{"formula": "In5P3SO2", "sg": "Pmm2", "xc": "DFT-PBEsol", "remark": "doubtful: differences from other cells or methods may come from unequal k-meshes, smearings or other settings", "maximum zone-centre vibrational frequency of the computational cell [1/cm]": 502.3}
{"formula": "WS3", "sg": "P4/nmm", "xc": "DFT-r2SCAN", "maximum zone-centre vibrational frequency of the computational cell [1/cm]": 541.3}
{"formula": "InGeGaSe3", "sg": "Fmm2", "xc": "PET-MAD-S 1.6 (machine-learned potential)", "maximum zone-centre vibrational frequency of the computational cell [1/cm]": 175.9}
{"formula": "H2MgO2", "sg": "Cm", "xc": "DFT-PBEsol", "maximum zone-centre vibrational frequency of the computational cell [1/cm]": 3670}
{"formula": "MnPbF6", "sg": "P-1", "case": "on the lattice of MnSnF6", "xc": "DFT-PBEsol", "maximum zone-centre vibrational frequency of the computational cell [1/cm]": 590.2, "largest atomic spin magnetic moment [Bohr magnetons]": 2.487}
{"formula": "LiAgZnBr4", "sg": "I-4", "xc": "DFT-r2SCAN", "maximum zone-centre vibrational frequency of the computational cell [1/cm]": 296.1, "formation energy referenced to the I-4 phases of Ag2ZnBr4 and Li2ZnBr4 [meV per atom]": 2.745}
{"formula": "MgCdZn2Se2S2", "sg": "C2", "xc": "DFT-HSE06", "maximum zone-centre vibrational frequency of the computational cell [1/cm]": 349.6, "formation energy referenced to the I-42m phases of MgCdZn2Se4 and MgCdZn2S4 [meV per atom]": 4.553}
{"formula": "Ti8Mo2NiPt", "sg": "I4/mmm", "xc": "MACE-MPA-0 (machine-learned potential)", "maximum zone-centre vibrational frequency of the computational cell [1/cm]": 263.3}
{"formula": "MgS", "sg": "F-43m", "xc": "DFT-r2SCAN", "maximum zone-centre vibrational frequency of the computational cell [1/cm]": 346.4}
{"formula": "RbLiMgSe2", "sg": "I-4m2", "xc": "DFT-r2SCAN", "maximum zone-centre vibrational frequency of the computational cell [1/cm]": 422.7}
{"formula": "Na3TaSe2S2", "sg": "Fmm2", "xc": "SevenNet-0 (machine-learned potential)", "maximum zone-centre vibrational frequency of the computational cell [1/cm]": 429.6, "formation energy referenced to the I-42m phases of Na3TaS4 and Na3TaSe4 [meV per atom]": -4.088}
{"formula": "HfZrBr5Cl", "sg": "Cm", "xc": "r2SCAN+D3(BJ)", "maximum zone-centre vibrational frequency of the computational cell [1/cm]": 303.5, "formation energy referenced to the Amm2 phases of Zr2Br5Cl and Hf2Br5Cl [meV per atom]": -3.793}
{"formula": "AlS", "sg": "C2/m", "xc": "PET-MAD-S 1.6+D3(BJ) (machine-learned potential)", "maximum zone-centre vibrational frequency of the computational cell [1/cm]": 472.1}
{"formula": "Ba2ZrSnO6", "sg": "Fm-3m", "xc": "DFT-HSE06", "maximum zone-centre vibrational frequency of the computational cell [1/cm]": 789.8}
{"formula": "TaAgAl", "sg": "Imma", "xc": "EAM (force field)", "maximum zone-centre vibrational frequency of the computational cell [1/cm]": 417.2}
{"formula": "GaB2", "sg": "P6/mmm", "xc": "PET-MAD-S 1.6 (machine-learned potential)", "maximum zone-centre vibrational frequency of the computational cell [1/cm]": 854.9}